DFT results

c-CeO₂(100) (fluorite, Fm-3m, free-standing slab, 5 cation layers) (clean surface) was studied in LDA on r²SCAN+rVV10 geometries (remark: not checked against measurements), where its surface formation energy (mean of both faces) equals 1.90 J/m², its energy relative to the bulk cubic (fluorite, Fm-3m) phase equals 699.7 meV per cation and its absolute vacuum-level difference between the two surfaces equals 0.01 eV.